bare AlN(10-10), surface N atom (bonded to 2 Al, and to Ta of the adsorbate; 0.3 Å above the adsorbate-free surface's top heavy atom) beside reacted TaCl5 (split into Cl4Ta (on Al and N) and Cl (on Al)), coverage 1.08 per nm² by r2SCAN+rVV10 (remark: other products may be lower) => shortest bond length N-Al 1.91 Å, longest bond length N-Al 1.99 Å, bond length N-Ta (to the adsorbate) 1.86 Å